Calculated properties

TaFe4In (space group F-43m), neutral N at an interstitial site (N_{i}), vs. pure elements, 24 atoms/cell by rMS-RPBEl (remark: doubtful: it includes the strain energy of another functional's geometry) => defect formation energy 1.71 eV
Ta2VW3 (space group P4/mmm), neutral O interstitial, 24-atom cell, from the pure elements by PBEsol (remark: doubtful) => defect formation energy -0.51 eV
TiMo2NbS8 (space group Imm2), neutral S monovacancy (V_{S}) (site 3 of 4), vs. pure elements, 24 atoms/cell by GAM (remark: doubtful: it includes the strain energy of another functional's geometry) => defect formation energy 2.39 eV
BaZrP2 (space group R-3m), neutral Li at an interstitial site (Li_{i}), vs. pure elements, 28 atoms/cell by LDA (remark: doubtful: it includes the strain energy of another functional's geometry) => defect formation energy -0.59 eV
Zr6N2O (space group Pnnm), neutral O monovacancy (V_{O}), vs. pure elements, 36 atoms/cell by r2SCAN => defect formation energy 5.73 eV
TiPd14Sn (space group P4/mmm), neutral Pd monovacancy (V_{Pd}) (site 5 of 5), vs. pure elements, 32 atoms/cell by PBEsol => defect formation energy 1.52 eV
Ti4MnCu (space group P4/mmm), neutral Cu-on-Mn antisite, 24-atom cell, from the pure elements by r2SCAN (remark: doubtful: a missing or small moment may come from starting with too little spin, or none) => defect formation energy -0.43 eV
Ta2NbWS8 (space group Pmm2), neutral W on the Ta site (W_{Ta}) (site 2 of 2), vs. pure elements, 24 atoms/cell by r2SCAN+rVV10 (remark: doubtful: it includes the strain energy of another functional's geometry) => defect formation energy 0.88 eV
SrLa3Au4 (space group P4/mmm), neutral Sr on the La site (Sr_{La}) (site 2 of 3), vs. pure elements, 32 atoms/cell by AM05 (remark: doubtful: it includes the strain energy of another functional's geometry) => defect formation energy -0.23 eV
Ca2Pt3Zn (space group R-3m), neutral H at an interstitial site (H_{i}), vs. pure elements, 24 atoms/cell by PET-OMat-S (machine-learned potential) => defect formation energy 0.12 eV
Ca2RhAl3 (space group P63/mmc), neutral Al-on-Rh antisite, 36-atom cell, from the pure elements by PBEsol => defect formation energy 1.28 eV
Ti4P3 (space group I-43d), neutral N at an interstitial site (N_{i}), 28-site supercell, μ_P at the P-rich limit by HSE06 (remark: doubtful: it includes the strain energy of another functional's geometry) => defect formation energy 1.25 eV